Simulation summary

compound; case; functional; remark; result
hydroxylated α-cristobalite SiO₂(101) (single silanols, 4.9 OH/nm²); "C atom (in C5H9N2, which has no bond to the surface; bonded to H and 2 N) of reacted 1,3-dimethylimidazol-2-ylidene (turned into C5H9N2 (with H from the slab, with no bond to the surface)), adsorbed at a surface density of 0.61 × 10¹⁴ per cm²"; r2SCAN ΔSCF on r2SCAN+rVV10 geometries; "not checked against measurements; other products may be lower"; "core-level C 1s binding-energy shift (relative to C bonded to 2 N in gaseous IMe) 2.94 eV; initial-state part of the C 1s shift (relative to C bonded to 2 N in gaseous IMe) 3.54 eV; final-state (screening) part of the C 1s shift (relative to C bonded to 2 N in gaseous IMe) -0.60 eV"
Ru(0001), with a quarter layer of O in hcp hollows (2×2); "C atom (bonded to 3 H and N; C-N 1.45 Å; one of 3 alike) of intact adsorbed Al(NMe2)3, coverage 0.99 per nm²"; r2SCAN ΔSCF on r2SCAN+rVV10 geometries; not checked against measurements; "core-level C 1s binding-energy shift (relative to C bonded to 3 H and N in gaseous Al(NMe2)3, after adding the adsorbate-free surface's work function) -0.56 eV; initial-state part of the C 1s shift (relative to C bonded to 3 H and N in gaseous Al(NMe2)3, after adding the adsorbate-free surface's work function) 1.24 eV; final-state (screening) part of the C 1s shift (relative to C bonded to 3 H and N in gaseous Al(NMe2)3, after adding the adsorbate-free surface's work function) -1.80 eV"
hydroxylated m-HfO₂(1̄11) with terminal and bridging OH coverages of 2.3 and 2.3 nm⁻²; "C atom (in C3H8HfN; bonded to 2 H, N and C) of the adsorbed product of the step O-H* + (O)2Hf(NEtMe)2* → (O)3Hf(NEtMe)* + HNEtMe (earlier: Hf(NEtMe)4 binds at O-H and loses NEtMe as HNEtMe, then the grafted group loses NEtMe as HNEtMe to another O-H), adsorbed at a surface density of 0.76 × 10¹⁴ per cm²"; PBEsol ΔSCF on r2SCAN+rVV10 geometries; "not checked against measurements; the product may have lower forms"; C 1s chemical shift referenced to the carbon atom bonded to 2 H, N and C in the free tetrakis(ethylmethylamido)hafnium molecule -0.04 eV